First-principles data

Q: What does r2SCAN+rVV10 give for amorphous Ta51Ba25Si17Zr7 oxide (remark: a learned potential made the glass)?
A: The density is 6.242 g/cm³, the Young's modulus is 71.019 GPa, the mean coordination of the cations is 6.005, the mean bond length is 2.221 Å and the formation energy is -3.179 eV/atom.

Task: estimate the r2SCAN+rVV10 result for silicon calcium oxynitride glass (Si0.81Ca0.19O0.301N1.006) (remark: a learned potential made the glass).
Answer: density 2.958 g/cm³, Young's modulus 174.711 GPa, mean coordination of the cations 4.450, mean bond length 1.943 Å and formation energy -1.582 eV/atom

Q: What does r2SCAN+rVV10 give for Ti0.64Hf0.14Nb0.13Si0.09O2.06 glass (remark: a learned potential made the glass)?
A: The density is 4.71 g/cm³.

Task: estimate the a learned potential result for amorphous Si16Te84.
Answer: density 5.079 g/cm³, number density 27.386 atoms/nm³ and mean coordination 2.508